Relaxed structures from a DFT study of interstitial O in a stack of monoclinic HfO2(010) between TiN(001) electrodes with 7.5 more O per nm²

They can include metastable forms and reference structures, such as a clean host or a free molecule. Learned potentials proposed many of the starting structures, and made any amorphous part.

A periodic cell (Hf56N60O129Ti60, net moment 1.5 μB), relaxed in HSE06:
305
Lattice="10.59 0 0 3.6134 10.0883 0 0.1705 -0.6816 30.7804" pbc="T T T"
Ti 1.631 4.28 0.044
Ti 3.886 5.923 0.057
Ti 12.733 8.405 0.072
Ti 3.257 1.692 0.17
N 10.083 4.843 0.235
N 8.272 7.263 0.18
N 1.224 2.112 0.345
N 3.589 3.826 0.318
N 5.981 5.447 0.254
N 12.42 6.358 0.261
N 10.721 8.808 0.289
N 9.543 0.366 0.36
N 5.293 1.398 0.374
N 7.561 3.055 0.351
N 4.267 7.966 0.361
N 6.532 9.701 0.37
Ti 9.986 4.717 2.083
Ti 8.318 7.21 2.099
Ti 9.461 0.437 2.272
N 7.383 0.871 2.261
Ti 5.352 1.272 2.278
Ti 1.124 2.187 2.308
Ti 7.661 2.967 2.325
N 12.084 4.245 2.273
N 8.014 5.131 2.292
Ti 5.98 5.545 2.279
N 3.914 5.907 2.291
Ti 4.246 8.002 2.349
N 12.752 8.444 2.331
Ti 10.635 8.899 2.255
N 0.899 0.039 2.369
N 3.264 1.74 2.359
N 9.752 2.575 2.389
N 5.621 3.422 2.377
Ti 3.674 3.801 2.391
Ti 12.421 6.338 2.375
N 10.335 6.768 2.395
N 6.288 7.58 2.376
N 8.643 9.279 2.359
Ti 6.582 9.672 2.381
N 1.213 2.134 4.442
N 3.565 3.836 4.448
Ti 12.055 4.316 4.41
N 10.046 4.671 4.449
Ti 3.879 5.966 4.443
Ti 10.358 6.736 4.446
Ti 12.7 8.374 4.439
N 10.695 8.84 4.446
Ti 0.941 -0.004 4.472
N 9.416 0.465 4.458
Ti 7.382 0.93 4.482
N 5.335 1.297 4.478
Ti 3.284 1.659 4.452
Ti 9.695 2.631 4.455
N 7.703 3.006 4.463
Ti 5.692 3.367 4.482
Ti 8.032 5.055 4.476
N 5.975 5.49 4.462
N 12.4 6.353 4.469
N 8.318 7.189 4.468
Ti 6.332 7.641 4.48
N 4.221 8.022 4.464
Ti 8.612 9.274 4.489
N 6.586 9.695 4.478
N 3.247 1.752 6.531
N 9.763 2.571 6.54
Ti 3.585 3.834 6.542
N 12.082 4.252 6.513
N 8.031 5.094 6.523
N 12.774 8.43 6.494
N 0.899 0.051 6.577
Ti 9.479 0.432 6.596
Ti 1.187 2.239 6.605
Ti 7.692 2.967 6.581
N 5.623 3.419 6.593
Ti 5.956 5.543 6.628
N 3.905 5.923 6.605
Ti 12.427 6.313 6.57
N 10.351 6.72 6.623
N 6.29 7.582 6.611
Ti 4.176 7.992 6.57
N 8.652 9.266 6.558
Ti 6.584 9.685 6.564
N 7.372 0.86 6.678
Ti 5.284 1.292 6.696
Ti 10.692 8.866 6.68
Ti 10.055 4.651 6.839
Ti 8.35 7.144 6.844
N 9.459 0.313 8.541
N 10.934 8.674 8.502
N 5.11 1.49 8.564
N 1.251 2.171 8.555
N 7.658 2.993 8.649
N 3.505 3.919 8.562
N 5.936 5.5 8.635
N 4.204 8.014 8.622
N 6.532 9.687 8.616
N 12.448 6.342 8.686
N 8.294 7.006 8.703
Ti 0.901 0.084 8.783
N 10.125 4.642 8.756
Ti 7.539 0.843 8.939
Ti 5.684 3.419 8.877
Ti 3.907 5.908 8.906
Ti 6.133 7.671 9.119
Ti 3.119 2.024 9.16
Ti 10.402 6.838 9.238
Ti 12.8 8.323 9.248
Ti 12.121 4.231 9.518
Ti 9.633 2.681 9.571
Ti 7.989 5.153 9.647
Ti 8.226 9.841 9.668
O 6.423 0.129 10.195
O 0.968 0.414 10.49
O 8.567 1.343 10.524
O 5.53 3.382 10.629
O 3.756 0.891 10.735
O 2.685 3.047 10.655
O 11.292 7.783 10.729
O 10.865 3.13 10.802
O 3.932 5.847 10.772
O 9.353 6.163 10.789
O 5.885 8.032 10.899
O 8.609 3.76 10.96
O 11.952 5.305 11.011
O 6.893 5.651 11.039
O 13.58 8.424 10.974
O 8.423 8.594 11.049
Hf 10.188 9.134 11.943
Hf 5.186 4.812 12.038
Hf 10.234 4.755 12.018
Hf 4.597 9.339 12.094
Hf 12.854 6.871 12.18
Hf 7.493 7.159 12.301
Hf 3.22 2.015 12.394
O 6.589 0.942 12.54
Hf 8.39 1.961 12.46
O 9.935 0.601 13.011
O 1.776 0.843 13.092
O 4.577 3.292 13.312
O 11.358 5.948 13.296
O 6.099 6.022 13.349
O 11.591 8.439 13.314
O 9.807 3.261 13.443
O 7.173 3.377 13.428
O 3.519 5.658 13.379
O 8.753 5.746 13.416
O 1.966 3.272 13.478
O 3.566 8.158 13.45
O 8.964 8.289 13.454
O 6.27 8.484 13.455
O 4.261 0.833 13.722
Hf 11.167 1.971 14.335
O 8.051 1.144 14.403
Hf 5.993 1.844 14.388
Hf 10.208 7.016 14.563
Hf 4.876 7.06 14.599
Hf 12.746 9.55 14.767
Hf 3.146 4.199 14.91
Hf 8.383 4.19 14.919
Hf 7.603 9.324 14.935
O 0.351 0.282 15.474
O 5.757 0.204 15.619
O 4.737 5.343 15.677
O 10.022 5.327 15.661
O 11.443 7.949 15.916
O 1.689 2.862 15.958
O 4.337 2.862 16.007
O 6.979 2.897 16.024
O 9.638 2.872 16.041
O 6.142 7.947 15.99
O 8.776 7.889 16.048
O 3.511 7.93 16.058
O 2.999 0.297 16.344
O 7.405 5.364 16.279
O 12.713 5.353 16.254
O 8.48 0.125 16.644
Hf 11.045 4.236 17.043
Hf 4.868 9.326 17.037
Hf 5.75 4.238 17.057
Hf 10.261 9.282 17.124
Hf 3.054 1.999 17.483
Hf 8.372 1.967 17.495
Hf 7.504 7.021 17.503
Hf 12.813 7.05 17.456
O 1.284 0.959 18.137
O 6.611 0.942 18.176
O 5.817 5.959 18.213
O 11.1 5.964 18.172
O 4.482 3.368 18.543
O 1.843 3.38 18.607
O 7.128 3.37 18.636
O 9.785 3.369 18.552
O 3.646 8.436 18.567
O 6.286 8.428 18.601
O 8.949 8.404 18.572
O 11.597 8.372 18.651
O 3.161 5.973 18.93
O 3.96 0.93 18.98
O 8.457 5.953 18.958
O 9.238 0.97 19.079
Hf 4.867 7.037 19.636
Hf 5.699 1.983 19.653
Hf 10.991 1.98 19.661
Hf 10.174 7.003 19.654
Hf 8.405 4.232 20.083
Hf 3.113 4.261 20.072
Hf 7.577 9.285 20.075
Hf 12.874 9.29 20.098
O 0.41 0.246 20.769
O 5.685 0.256 20.774
O 4.809 5.327 20.801
O 10.115 5.305 20.804
O 1.682 2.857 21.137
O 6.148 7.893 21.122
O 4.323 2.869 21.195
O 6.969 2.85 21.153
O 9.622 2.857 21.21
O 3.503 7.911 21.242
O 8.796 7.908 21.22
O 11.437 7.887 21.154
O 7.453 5.305 21.542
O 12.753 5.309 21.54
O 3.04 0.243 21.575
O 8.332 0.234 21.602
Hf 5.758 4.249 22.231
Hf 11.055 4.231 22.234
Hf 4.937 9.276 22.254
Hf 10.22 9.283 22.255
Hf 3.06 1.96 22.663
Hf 8.346 1.958 22.682
Hf 7.533 7.029 22.668
Hf 12.823 7.018 22.682
O 1.336 0.9 23.386
O 6.624 0.9 23.414
O 5.878 5.909 23.481
O 11.178 5.892 23.467
O 4.491 3.358 23.707
O 9.782 3.355 23.703
O 6.328 8.405 23.742
O 1.83 3.327 23.781
O 7.112 3.333 23.788
O 3.676 8.41 23.8
O 8.97 8.409 23.76
O 11.614 8.389 23.779
O 8.563 5.938 24.048
O 3.256 5.941 24.081
O 3.979 0.933 24.174
O 9.26 0.909 24.176
Hf 10.975 1.96 24.839
Hf 4.906 7.04 24.849
Hf 10.203 7.017 24.828
Hf 5.68 1.975 24.868
Hf 3.063 4.236 25.174
Hf 8.334 4.27 25.178
Hf 7.543 9.303 25.307
Hf 12.854 9.274 25.325
O 5.556 0.321 26.134
O 10.835 0.332 26.072
O 6.134 8.013 26.216
O 4.308 3.032 26.312
O 9.549 2.97 26.257
O 9.819 5.503 26.295
O 4.499 5.562 26.319
O 8.82 7.943 26.331
O 11.481 7.903 26.263
O 1.629 2.8 26.355
O 6.904 2.876 26.351
O 12.473 5.248 26.432
O 7.205 5.337 26.446
O 3.538 7.971 26.485
O 8.143 0.288 26.721
O 2.881 0.375 26.697
Hf 10.251 9.123 27.351
Hf 4.991 9.275 27.364
Hf 10.988 4.156 27.533
Hf 5.708 4.406 27.609
Hf 8.32 2.078 27.68
Hf 3.173 2.119 27.801
Hf 2.824 6.445 27.751
Hf 8.312 6.494 27.767
O 10.043 2.617 28.643
O 4.932 2.807 28.746
O 11.652 5.697 28.67
O 6.605 5.929 28.749
O 9.946 7.48 28.777
O 1.931 3.286 28.939
O 7.264 3.396 28.927
O 9.233 5.037 28.904
O 4.056 5.336 28.918
O 0.618 0.269 28.981
O 7.69 8.128 28.952
O 13.023 7.888 29.096
O 5.27 8.183 29.082
O 6.373 -0.192 29.174
O 3.319 0.762 29.218
O 8.553 0.806 29.255
Ti 10.269 1.383 30.025
Ti 10.571 6.082 30.147
Ti 8.916 8.566 30.227
Ti 6.43 7.055 30.263
Ti 5.712 2.816 30.502
Ti 8.134 4.274 30.451
Ti 4.807 9.233 30.592
Ti 7.518 0.34 30.709

A periodic cell (Hf56N60O129Ti60), relaxed in HSE06:
305
Lattice="10.59 0 0 3.6134 10.0883 0 0.1705 -0.6816 30.7804" pbc="T T T"
Ti 1.611 4.269 0.015
Ti 3.893 5.941 0.044
Ti 12.739 8.485 0.067
Ti 3.325 1.784 0.18
N 10.082 4.912 0.247
N 5.969 5.538 0.246
N 8.259 7.249 0.175
N 1.196 2.2 0.348
N 3.578 3.859 0.318
N 12.437 6.374 0.302
N 10.708 8.889 0.281
N 9.656 0.321 0.365
N 5.287 1.431 0.373
N 7.543 3.115 0.363
N 4.278 7.978 0.366
N 6.568 9.687 0.368
Ti 10.024 4.742 2.113
Ti 8.309 7.242 2.126
N 7.39 0.919 2.241
Ti 7.684 3.024 2.224
Ti 10.648 8.897 2.25
Ti 9.419 0.463 2.306
Ti 1.16 2.147 2.266
N 12.086 4.279 2.293
N 8.016 5.144 2.313
Ti 5.981 5.534 2.301
N 3.904 5.94 2.313
Ti 12.41 6.421 2.313
N 12.73 8.467 2.323
Ti 6.605 9.673 2.278
N 0.936 0.062 2.402
Ti 5.353 1.342 2.393
N 3.243 1.756 2.365
N 9.737 2.616 2.413
N 5.63 3.471 2.388
Ti 3.607 3.9 2.402
N 10.349 6.808 2.407
N 6.303 7.617 2.409
Ti 4.247 8.021 2.396
N 8.627 9.294 2.382
N 1.197 2.187 4.446
Ti 9.713 2.64 4.444
Ti 12.056 4.331 4.43
Ti 0.909 0.021 4.478
N 9.444 0.486 4.45
Ti 7.352 0.918 4.457
N 5.316 1.329 4.493
Ti 3.29 1.71 4.456
N 7.696 3.02 4.481
Ti 5.664 3.399 4.474
N 3.571 3.853 4.461
N 10.049 4.703 4.451
Ti 8.051 5.105 4.477
N 5.968 5.537 4.474
Ti 3.895 5.995 4.464
N 12.403 6.369 4.468
Ti 10.337 6.779 4.458
N 8.327 7.197 4.478
Ti 6.293 7.639 4.5
N 4.217 8.055 4.475
Ti 12.737 8.442 4.454
N 10.677 8.889 4.453
Ti 8.646 9.321 4.487
N 6.585 9.723 4.486
N 3.23 1.771 6.54
N 9.741 2.604 6.542
N 12.078 4.28 6.513
N 8.027 5.096 6.526
Ti 4.183 8.011 6.535
N 12.732 8.449 6.547
N 8.633 9.279 6.539
N 0.919 0.072 6.559
Ti 9.391 0.467 6.573
Ti 5.327 1.349 6.613
N 5.639 3.454 6.605
Ti 3.539 3.89 6.564
Ti 5.969 5.491 6.633
N 3.888 5.952 6.617
N 10.359 6.758 6.622
N 6.296 7.623 6.639
N 7.378 0.898 6.684
Ti 1.195 2.219 6.652
Ti 7.718 3.009 6.717
Ti 12.4 6.38 6.67
Ti 10.684 8.872 6.708
Ti 6.633 9.733 6.69
Ti 10.069 4.674 6.835
Ti 8.344 7.178 6.834
N 9.46 0.368 8.54
N 5.135 1.49 8.579
N 1.22 2.212 8.559
N 3.522 3.918 8.571
N 5.937 5.533 8.636
N 4.203 8.041 8.62
N 10.806 8.794 8.577
N 6.577 9.724 8.594
N 7.657 3.023 8.65
N 12.413 6.373 8.685
N 8.301 7.004 8.695
Ti 0.847 0.019 8.754
N 10.132 4.647 8.755
Ti 5.618 3.414 8.902
Ti 3.921 5.986 8.932
Ti 7.521 0.814 8.996
Ti 6.172 7.643 8.985
Ti 3.101 1.992 9.161
Ti 10.402 6.917 9.284
Ti 12.807 8.392 9.26
Ti 9.693 2.67 9.521
Ti 12.132 4.255 9.518
Ti 7.985 5.157 9.646
Ti 8.315 9.872 9.711
O 6.437 0.311 10.416
O 0.992 0.363 10.443
O 8.624 1.367 10.536
O 2.698 3.036 10.647
O 3.732 0.862 10.741
O 5.544 3.37 10.655
O 10.883 3.143 10.784
O 3.948 5.879 10.783
O 9.335 6.19 10.809
O 11.288 7.821 10.804
O 6.012 7.984 10.82
O 8.619 3.778 10.953
O 11.978 5.323 11.011
O 13.609 8.435 10.977
O 6.901 5.592 11.058
O 8.519 8.612 11.066
Hf 10.257 4.774 12.004
Hf 4.771 9.174 11.963
Hf 5.149 4.811 12.057
Hf 10.241 9.154 12.056
Hf 12.848 6.909 12.22
Hf 7.556 7.123 12.27
Hf 3.152 1.993 12.401
Hf 8.34 2.124 12.387
O 1.572 0.858 12.889
O 6.8 0.866 12.944
O 4.557 3.271 13.317
O 11.356 5.921 13.314
O 6.102 6.014 13.331
O 9.788 3.324 13.385
O 3.498 5.654 13.386
O 8.751 5.757 13.435
O 3.631 8.176 13.37
O 11.641 8.372 13.404
O 6.299 8.465 13.382
O 9.481 0.846 13.474
O 1.943 3.244 13.497
O 8.995 8.296 13.484
O 7.168 3.285 13.558
O 4.182 0.809 13.716
Hf 11.111 1.964 14.342
Hf 5.883 1.803 14.582
Hf 4.87 7.043 14.603
Hf 10.216 7.002 14.578
Hf 3.131 4.192 14.922
Hf 12.845 9.444 14.944
Hf 8.377 4.225 14.96
Hf 7.447 9.309 14.982
O 0.594 0.124 15.195
O 7.67 0.563 15.587
O 4.734 5.319 15.668
O 10.011 5.322 15.698
O 5.315 0.302 15.867
O 9.654 2.802 15.916
O 1.679 2.843 15.972
O 4.333 2.846 15.996
O 3.431 7.834 15.983
O 6.071 7.94 15.998
O 8.726 7.888 16.013
O 11.402 7.979 15.998
O 6.989 2.929 16.052
O 12.695 5.343 16.256
O 7.382 5.395 16.275
O 2.843 0.287 16.377
O 9.548 0.004 16.938
Hf 10.129 9.274 17.029
Hf 4.667 9.413 17.037
Hf 5.761 4.228 17.088
Hf 11.054 4.207 17.055
Hf 8.475 1.7 17.335
Hf 3.039 1.963 17.493
Hf 7.452 7.035 17.516
Hf 12.785 7.032 17.498
O 6.727 0.857 18.144
O 1.277 0.968 18.204
O 5.809 5.941 18.23
O 11.106 5.936 18.188
O 4.481 3.33 18.539
O 9.782 3.324 18.485
O 8.91 8.388 18.53
O 7.096 3.348 18.637
O 1.843 3.37 18.615
O 3.615 8.35 18.605
O 6.254 8.411 18.636
O 11.55 8.382 18.639
O 4.015 0.891 18.939
O 3.159 5.924 18.932
O 8.445 5.938 18.938
O 9.161 1.021 19.204
Hf 5.752 1.946 19.606
Hf 4.859 7.017 19.649
Hf 10.153 6.993 19.636
Hf 10.956 1.979 19.689
Hf 8.395 4.185 20.022
Hf 3.12 4.227 20.07
Hf 7.566 9.268 20.061
Hf 12.849 9.284 20.08
O 5.715 0.218 20.742
O 0.403 0.221 20.766
O 4.804 5.298 20.812
O 10.12 5.283 20.773
O 6.14 7.864 21.143
O 11.427 7.858 21.15
O 1.68 2.837 21.15
O 4.34 2.823 21.181
O 6.978 2.802 21.151
O 9.618 2.861 21.222
O 8.782 7.884 21.198
O 3.496 7.893 21.253
O 7.455 5.264 21.518
O 12.756 5.283 21.547
O 3.038 0.225 21.563
O 8.351 0.182 21.652
Hf 5.764 4.209 22.207
Hf 11.045 4.227 22.22
Hf 4.927 9.255 22.243
Hf 10.216 9.26 22.241
Hf 3.058 1.944 22.645
Hf 7.526 6.989 22.642
Hf 8.344 1.932 22.671
Hf 12.819 7.002 22.668
O 1.333 0.878 23.382
O 6.611 0.879 23.399
O 5.88 5.873 23.474
O 11.177 5.87 23.467
O 4.487 3.338 23.698
O 9.784 3.332 23.711
O 6.329 8.375 23.738
O 8.967 8.381 23.746
O 1.826 3.303 23.788
O 7.112 3.302 23.791
O 3.677 8.392 23.807
O 11.612 8.364 23.788
O 8.569 5.91 24.039
O 3.254 5.926 24.083
O 3.973 0.913 24.169
O 9.248 0.896 24.198
Hf 5.678 1.949 24.849
Hf 10.977 1.933 24.83
Hf 4.914 7.013 24.831
Hf 10.207 6.999 24.815
Hf 3.062 4.217 25.155
Hf 8.345 4.239 25.157
Hf 7.55 9.275 25.278
Hf 12.861 9.25 25.321
O 5.577 0.29 26.105
O 10.855 0.3 26.063
O 6.147 7.981 26.207
O 9.543 2.946 26.277
O 4.303 3.011 26.302
O 4.494 5.543 26.32
O 9.82 5.482 26.297
O 8.828 7.923 26.315
O 11.492 7.871 26.269
O 1.62 2.764 26.367
O 6.893 2.845 26.359
O 12.471 5.21 26.441
O 7.203 5.307 26.419
O 3.545 7.948 26.487
O 2.909 0.343 26.704
O 8.164 0.261 26.753
Hf 10.254 9.104 27.339
Hf 5.009 9.242 27.344
Hf 10.98 4.123 27.522
Hf 5.707 4.361 27.564
Hf 8.304 2.058 27.701
Hf 2.813 6.434 27.735
Hf 8.304 6.474 27.725
Hf 3.168 2.091 27.791
O 10.024 2.6 28.67
O 4.916 2.8 28.732
O 11.643 5.668 28.684
O 6.596 5.901 28.715
O 9.931 7.463 28.767
O 1.927 3.275 28.933
O 7.247 3.4 28.928
O 9.219 5.034 28.898
O 4.035 5.344 28.933
O 7.667 8.098 28.918
O 0.632 0.249 28.964
O 6.292 -0.2 29.143
O 12.991 7.874 29.089
O 5.269 8.151 29.071
O 3.281 0.764 29.249
O 8.496 0.808 29.318
Ti 10.259 1.315 30.004
Ti 10.552 6.083 30.118
Ti 6.435 6.966 30.244
Ti 8.866 8.566 30.185
Ti 8.136 4.325 30.445
Ti 5.732 2.84 30.477
Ti 4.847 9.192 30.567
Ti 7.382 0.336 30.742

A periodic cell (Hf56N60O128Ti60), relaxed in HSE06:
304
Lattice="10.59 0 0 3.6134 10.0883 0 0.1705 -0.6816 30.7804" pbc="T T T"
Ti 1.631 4.28 0.062
Ti 3.892 5.942 0.077
Ti 12.738 8.423 0.08
Ti 3.263 1.708 0.187
N 10.084 4.858 0.242
N 8.28 7.267 0.183
N 1.226 2.129 0.348
N 3.588 3.841 0.324
N 5.979 5.473 0.26
N 12.425 6.371 0.27
N 10.721 8.823 0.291
N 9.563 0.368 0.363
N 5.298 1.415 0.38
N 7.553 3.079 0.358
N 4.269 7.976 0.372
N 6.543 9.703 0.377
Ti 9.99 4.736 2.1
Ti 8.32 7.229 2.109
Ti 9.47 0.462 2.271
N 7.39 0.89 2.259
Ti 5.347 1.288 2.304
Ti 1.14 2.206 2.333
Ti 7.66 2.985 2.328
N 12.084 4.264 2.277
N 8.016 5.148 2.303
Ti 5.984 5.566 2.294
N 3.914 5.924 2.306
N 12.751 8.463 2.347
Ti 10.643 8.909 2.264
N 0.905 0.057 2.378
N 3.265 1.754 2.364
N 9.753 2.587 2.398
N 5.625 3.442 2.387
Ti 3.675 3.825 2.413
Ti 12.415 6.34 2.382
N 10.34 6.784 2.405
N 6.294 7.595 2.399
Ti 4.243 8.014 2.387
N 8.642 9.293 2.366
Ti 6.592 9.688 2.385
Ti 12.053 4.323 4.419
Ti 0.926 0.004 4.489
N 9.424 0.477 4.465
Ti 7.385 0.945 4.478
N 5.337 1.313 4.483
Ti 3.292 1.675 4.459
N 1.216 2.155 4.453
Ti 9.698 2.651 4.455
N 7.705 3.022 4.471
Ti 5.694 3.38 4.487
N 3.567 3.85 4.459
N 10.051 4.688 4.454
Ti 8.033 5.068 4.483
N 5.977 5.509 4.474
Ti 3.897 5.996 4.48
N 12.405 6.375 4.479
Ti 10.357 6.752 4.458
N 8.325 7.204 4.488
Ti 6.337 7.664 4.507
N 4.219 8.045 4.469
Ti 12.698 8.409 4.451
N 10.695 8.86 4.457
Ti 8.627 9.291 4.493
N 6.588 9.715 4.484
Ti 3.585 3.845 6.549
N 12.082 4.276 6.543
N 8.033 5.107 6.538
Ti 4.167 8.027 6.539
N 12.762 8.461 6.536
N 0.904 0.075 6.588
Ti 9.457 0.477 6.608
N 3.255 1.768 6.559
Ti 1.188 2.257 6.593
N 9.764 2.585 6.55
Ti 7.697 2.972 6.602
N 5.632 3.437 6.604
Ti 5.969 5.531 6.628
N 3.903 5.941 6.638
Ti 12.407 6.325 6.581
N 10.359 6.746 6.635
N 8.658 9.28 6.555
Ti 6.619 9.735 6.572
N 7.381 0.878 6.684
Ti 5.31 1.306 6.681
N 6.293 7.604 6.653
Ti 10.691 8.903 6.686
Ti 10.052 4.665 6.849
Ti 8.379 7.165 6.827
N 9.469 0.399 8.564
N 5.166 1.462 8.581
N 1.241 2.206 8.563
N 3.519 3.913 8.566
N 5.964 5.504 8.639
N 4.216 8.05 8.63
N 10.854 8.774 8.571
N 6.582 9.734 8.607
Ti 0.91 0.053 8.746
N 7.671 2.991 8.662
N 12.42 6.383 8.694
N 8.29 7.024 8.698
N 10.1 4.637 8.76
Ti 3.881 5.963 8.84
Ti 5.67 3.423 8.873
Ti 6.181 7.669 8.907
Ti 7.513 0.828 8.987
Ti 3.124 1.987 9.131
Ti 12.843 8.377 9.212
Ti 10.444 6.91 9.252
Ti 12.134 4.196 9.445
Ti 9.671 2.628 9.508
Ti 7.998 5.143 9.572
Ti 8.28 9.861 9.699
O 6.433 0.308 10.41
O 1.038 0.376 10.482
O 8.63 1.314 10.581
O 2.696 3.051 10.64
O 5.554 3.334 10.636
O 3.729 0.866 10.759
O 10.875 3.103 10.787
O 3.908 5.882 10.79
O 9.328 6.187 10.818
O 11.308 7.815 10.798
O 6.039 7.944 10.796
O 8.612 3.748 10.956
O 11.958 5.294 10.987
O 6.908 5.547 11.036
O 13.637 8.415 10.985
O 8.525 8.617 11.08
Hf 5.148 4.798 11.949
Hf 4.793 9.13 11.907
Hf 10.25 4.738 11.955
Hf 10.256 9.16 12.012
Hf 12.858 6.819 12.095
Hf 7.579 7.084 12.183
Hf 2.983 1.974 12.357
Hf 8.316 2.121 12.375
O 1.47 0.79 13.019
O 6.791 0.874 12.976
O 4.44 3.279 13.241
O 11.356 5.905 13.279
O 6.086 5.994 13.278
O 9.746 3.303 13.409
O 3.477 5.693 13.415
O 8.741 5.747 13.443
O 3.67 8.232 13.43
O 6.349 8.442 13.377
O 11.656 8.373 13.381
O 1.846 3.235 13.52
O 7.091 3.338 13.486
O 9.02 8.283 13.468
O 9.385 0.841 13.615
O 4.109 0.834 13.671
Hf 11.028 1.941 14.419
Hf 5.715 1.97 14.395
Hf 4.922 7.017 14.537
Hf 10.238 6.982 14.535
Hf 3.078 4.212 14.873
Hf 8.37 4.231 14.903
Hf 7.597 9.283 14.882
Hf 12.89 9.265 14.853
O 0.388 0.229 15.561
O 5.703 0.253 15.557
O 4.731 5.311 15.648
O 10.012 5.316 15.684
O 4.305 2.844 15.936
O 11.457 7.914 15.949
O 1.653 2.84 15.995
O 9.6 2.843 15.983
O 6.952 2.855 15.97
O 3.493 7.891 16.033
O 6.154 7.919 15.951
O 8.792 7.9 16.043
O 3.035 0.259 16.348
O 8.332 0.257 16.33
O 12.696 5.337 16.257
O 7.396 5.353 16.277
Hf 5.743 4.236 17.042
Hf 10.225 9.293 17.046
Hf 11.037 4.221 17.054
Hf 4.924 9.291 17.058
Hf 3.047 1.972 17.473
Hf 8.345 1.964 17.475
Hf 7.52 7.019 17.498
Hf 12.811 7.007 17.492
O 1.335 0.916 18.165
O 6.629 0.914 18.163
O 5.817 5.946 18.196
O 11.12 5.941 18.198
O 4.479 3.344 18.5
O 9.774 3.342 18.522
O 3.66 8.393 18.549
O 8.957 8.4 18.549
O 1.835 3.356 18.613
O 7.129 3.357 18.605
O 6.307 8.399 18.596
O 11.604 8.393 18.596
O 3.17 5.939 18.934
O 8.465 5.942 18.936
O 3.976 0.915 18.967
O 9.273 0.905 18.964
Hf 5.699 1.967 19.643
Hf 10.991 1.962 19.649
Hf 4.875 7.009 19.647
Hf 10.172 7.011 19.646
Hf 3.109 4.23 20.081
Hf 8.402 4.229 20.081
Hf 7.584 9.278 20.078
Hf 12.875 9.273 20.085
O 0.393 0.238 20.762
O 5.687 0.247 20.766
O 4.814 5.301 20.793
O 10.109 5.298 20.791
O 1.678 2.84 21.132
O 6.97 2.846 21.13
O 6.149 7.884 21.114
O 11.444 7.883 21.122
O 4.325 2.847 21.179
O 9.617 2.84 21.177
O 3.505 7.896 21.227
O 8.8 7.898 21.206
O 7.454 5.3 21.529
O 12.757 5.294 21.53
O 3.036 0.235 21.563
O 8.329 0.237 21.563
Hf 5.765 4.232 22.236
Hf 11.054 4.221 22.228
Hf 4.937 9.267 22.255
Hf 10.229 9.274 22.254
Hf 3.061 1.948 22.67
Hf 8.35 1.947 22.681
Hf 7.537 7.02 22.673
Hf 12.831 7.003 22.685
O 1.34 0.89 23.381
O 6.631 0.892 23.402
O 11.178 5.887 23.45
O 5.879 5.902 23.471
O 4.493 3.345 23.696
O 9.783 3.34 23.683
O 6.331 8.399 23.735
O 8.975 8.397 23.747
O 1.832 3.321 23.775
O 7.119 3.325 23.776
O 3.68 8.395 23.79
O 11.622 8.383 23.759
O 8.563 5.925 24.041
O 3.256 5.927 24.075
O 3.984 0.92 24.167
O 9.264 0.896 24.163
Hf 10.978 1.957 24.845
Hf 10.203 7.007 24.828
Hf 5.684 1.97 24.874
Hf 4.907 7.028 24.855
Hf 3.063 4.224 25.189
Hf 8.336 4.261 25.189
Hf 7.544 9.299 25.315
Hf 12.858 9.268 25.329
O 5.566 0.313 26.125
O 10.844 0.322 26.063
O 9.557 2.958 26.25
O 11.481 7.901 26.247
O 6.135 8.006 26.211
O 1.637 2.797 26.348
O 6.916 2.868 26.341
O 4.314 3.01 26.304
O 4.509 5.544 26.307
O 9.827 5.493 26.282
O 8.826 7.937 26.325
O 12.483 5.246 26.438
O 7.214 5.333 26.448
O 3.542 7.962 26.482
O 8.156 0.28 26.727
O 2.89 0.365 26.704
Hf 10.256 9.118 27.358
Hf 4.997 9.267 27.375
Hf 10.997 4.155 27.55
Hf 5.716 4.412 27.628
Hf 8.327 2.075 27.695
Hf 3.18 2.116 27.818
Hf 2.827 6.444 27.771
Hf 8.32 6.495 27.777
O 10.051 2.613 28.641
O 11.659 5.7 28.674
O 6.614 5.93 28.75
O 4.933 2.815 28.751
O 9.954 7.484 28.772
O 1.937 3.292 28.935
O 7.272 3.404 28.921
O 9.245 5.038 28.901
O 4.07 5.344 28.922
O 7.696 8.13 28.95
O 0.625 0.268 28.979
O 13.024 7.895 29.098
O 5.275 8.177 29.085
O 6.364 -0.182 29.169
O 3.322 0.765 29.229
O 8.549 0.816 29.272
Ti 10.283 1.378 30.032
Ti 10.577 6.086 30.165
Ti 8.915 8.575 30.229
Ti 6.432 7.057 30.276
Ti 5.706 2.829 30.52
Ti 8.135 4.288 30.457
Ti 4.815 9.232 30.606
Ti 7.496 0.362 30.725
